Simulation summary

* cubic BaSrFeTaO6 in F-43m, No. 216: HSE06 (remark: not the ground state) net magnetic moment μ 0.50 μB/atom